Mg2ZnPAs (P3m1); DFT (PBE); lattice constant a: 4.117 Å; lattice constant c: 6.650 Å
ordered Sn₀.₅Si₀.₅O₂ (No. 65), Bi-on-Sn substitution, substituted fraction x = 1/8; DFT (PBEsol); lattice constant a: 6.309 Å; lattice constant b: 6.477 Å; lattice constant c: 2.969 Å; mean distance from the doped site to its 6 nearest neighbours: 2.157 Å; change in volume per atom: 1.861 %
chalcostibite CuSbS₂, Pb-on-Sb substitution, substituted fraction x = 1/8; DFT (PBE); lattice constant a: 6.163 Å; lattice constant b: 3.855 Å; lattice constant c: 14.54 Å; mean distance from the doped site to its 3 nearest neighbours: 2.782 Å; change in volume per atom: 1.339 %
ordered Ni₃Ge₀.₅Si₀.₅ (No. 123); DFT (PBE); lattice constant a: 3.543 Å; lattice constant c: 7.087 Å